hybrid DFT (HSE06) run on GePb8C3 [P3m1, No. 156], -1% biaxial strain in the (0001) plane finished: electronic DOS in a window of about ±0.4 eV centered on the Fermi energy = 0.338 states/eV per atom
mBEEF run on ZrPdCuIn [F-43m] finished: calculated energy gap = 0.0 eV
vdW-DF-C09 run on Ti10B5CSi4 [Pm, No. 6], +1% uniaxial strain along [100] finished: electronic DOS in a window of about ±0.4 eV centered on the Fermi energy = 0.490 states/eV per atom
r2SCAN+rVV10 run on CO2 [Pa-3, No. 205], +1.5% uniaxial strain along [110] finished: calculated minimum direct band gap = 7.336 eV
hybrid DFT (HSE06) run on RhPtAl2 [Fm-3m] finished: calculated energy gap = 0.0 eV
SOGGA run on VPd5 [Cmmm, No. 65], -1.6% biaxial strain in the (100) plane finished: V/N = 14 A^3/atom
r2SCAN0 run on Ga4Al2N5P [Cm, No. 8] finished: calculated minimum direct band gap = 1.988 eV, median of the optical transition energies = 8.831 eV
DFT (r2SCAN) run on OsSbP [Pmn2_1, No. 31] finished: harmonic average of the effective mass of holes over crystal directions = 0.847 mₑ, isotropic shear modulus μ (Hill approximation) = 122.7 GPa, Hill Young's modulus EH = 298.0 GPa, VRH Poisson's ratio = 0.215, isotropic aggregate VP = 5.671 km s⁻¹